In2Ga (space group I4/mmm), (001)-oriented surface, film 12.6 angstroms in thickness / DFT (PBEsol) / density of states within about 0.2 eV of the Fermi level 0.398 states/eV per atom